{"formula": "LaPdNiP2", "sg": "I-4m2", "xc": "r2SCAN meta-GGA", "volume per atom [A^3/atom]": 16.5}